Crystal	Symmetry	Case	Functional	Result	measured
orthorhombic LaSbSiZn	#63	-	r2SCAN+rVV10	enthalpy of formation -0.6 eV/atom	-
orthorhombic FeMnSi	#62	-	r2SCAN	crystal density 6.28 g/cc; energy above the lowest-energy combination of other phases -24 meV atom⁻¹; cohesion energy 4.54 eV/atom; electronic density of states at the Fermi level N(EF) 0.29 per eV per atom	-
monoclinic MnO4V	#15	-	r2SCAN+U	crystal density 3.86 g/cc; energy above the lowest-energy combination of other phases 0 meV atom⁻¹	-
cubic PaRbS3	#221	-	DD-r2SCANH with spin-orbit coupling	offset of the lowest direct gap above the band gap computed with DD-r²SCANH 0.00 eV	-
monoclinic HfNbNi2	#6	-	r2SCAN	enthalpy of formation -0.3 eV/atom	-
cubic As8Ga6HgSn	#216	-	r2SCAN+rVV10	enthalpy of formation -0.3 eV/atom	-
tetragonal Cr3Si8V	#123	-	r2SCAN	highest magnetic moment on any atom 0.40 Bohr magnetons; μ_0M_s 0.06 T; absolute DOS spin polarization at EF 49 %; energy of the lowest non-ferromagnetic order relative to the ferromagnetic state 6 meV per magnetic atom	-
trigonal CaHfO	#156	spin polarization neglected	r2SCAN	enthalpy of formation -2.1 eV/atom	-
tetragonal Cr6HfTe	#123	-	r2SCAN+rVV10	enthalpy of formation 0.2 eV/atom	-
monoclinic As4Ba3Mo2	#12	-	r2SCAN	enthalpy of formation -0.9 eV/atom	-
monoclinic NiO5Pd2	#14	-	r2SCAN+U	net magnetic moment μ 0.0 μ_B/atom	-
monoclinic In2Se5Zn2	#5	-	r2SCAN+rVV10	enthalpy of formation -0.7 eV/atom	-
monoclinic manganese(II) oxide (MnO)	#14	-	r2SCAN+U	enthalpy of formation -1.9 eV/atom	MnO (manganosite, Fm-3m): formation enthalpy = -385.22 kJ/mol (298 K, calorimetry)
rutile-type zirconia	#136	type: fluorite	the RPA on a second structure type (on r2SCAN's orbitals)	RPA energy of the fluorite polymorph relative to this structure -25 meV atom⁻¹; absolute value of ΔE_RPA relative to the fluorite polymorph 25 meV atom⁻¹	-
orthorhombic Fe4MgP2(121) surface	#58	-	r2SCAN	WF 4.2 eV	-
tetragonal iron orthosilicate (Fe2SiO4)	#122	-	PBEsol+DMFT at 600 K, paramagnetic	maximum DMFT instantaneous local moment √⟨m_z²⟩ 3.89 Bohr magnetons; largest long-lived local moment of the paramagnet along a single axis from dynamical mean-field theory 3.87 Bohr magnetons; paramagnetic bandgap Eg calculated with DMFT 3.2 eV	-